Q: What does PBEsol on r2SCAN+rVV10 geometries give for a free-standing (-111) film of 6 cation layers cut from monoclinic (P21/c) HfO2 (bare, doped with 1 Mg for Hf and 1 O vacancy per 44 Å² cell, dopants in the second cation layer) (remark: the same calculation in r2SCAN+rVV10 missed its lab check; includes a move of the O vacancy to the surface)?
A: The segregation energy from the film's middle (negative if favorable) is -0.656 eV per Mg.

Task: estimate the one-shot HSE06 on r2SCAN+rVV10 orbitals and geometries result for a freestanding rutile-type TiO$_{2}$ (P42/mnm) nanosheet with (110) faces and a thickness of 6 cation layers (2×1 cell, bare, doped with 1 Mg for Ti and 1 O vacancy per 38 Å² cell, dopants in the outermost cation layer) (remark: the same calculation in r2SCAN+rVV10 missed its lab check).
Answer: segregation energy from the film's middle (negative if favorable) -0.248 eV per Mg